Calculated properties

TlCsF3 (Fm-3m) / hybrid DFT (HSE06) / computed direct gap Eg^dir: 3.75 eV
wurtzite ZnO (P6_3mc) / hybrid DFT (HSE06) / computed direct gap Eg^dir: 2.53 eV [experiment: band gap = 3.4 eV (298 K)]